Calculated properties

Crystal; Case; Functional; Bader partial charge on the reacting W atom in the transition-state structure [e]; Bader partial charge on the reacting H atom in the transition-state structure [e]
clean W(110); "reaction Hhfac → hfac* + H* (by O-H scission; Hhfac = hexafluoroacetylacetone (enol)), 1.13 nm² of surface per supercell"; r2SCAN+rVV10; 0.36; 0.32